substitutional S on a Cu site at the metastable Al-terminated θ-CuAl2(001)/Ta-terminated WC-type TaN(0001) coincidence interface, one solute atom per 1.08 nm², matched at 3:15 surface cells, rotated by 15°, TaN strained by 0.1% and -3.7%
functional: DFT (PBEsol)
remark: not checked against measurements; an idealized interface, with no sites tried inside the TaN; the clean interface may be only metastable
segregation energy from its most stable form, off the lattice sites beside an empty Cu site, in bulk CuAl2 (negative if bound) (most stable site): -1.95 eV